DFT results

α-cristobalite SiO2(101) with 4.9 single silanols per nm², C atom (in C16H41HfN4; bonded to 2 H, N and C; one of 8 alike) of reacted Hf(NEt2)4 (turned into C16H41HfN4 (with H from the slab, on O)), coverage 0.61 per nm²; HSE06 ΔSCF on r²SCAN+rVV10 geometries (remark: not checked against measurements; other products may be lower); core-level C 1s binding-energy shift (relative to C bonded to 2 H, N and C in gaseous Hf(NEt2)4, a mean over 8 such atoms) -0.29 eV
bare anatase TiO2(101), C atom (bonded to H and 2 C; one of 4 alike) of intact adsorbed benzotriazole, coverage 0.86 per nm²; PBEsol ΔSCF on r²SCAN+rVV10 geometries (remark: not checked against measurements); core-level C 1s binding-energy shift (relative to C bonded to H and 2 C in gaseous benzotriazole, a mean over 4 such atoms) -0.23 eV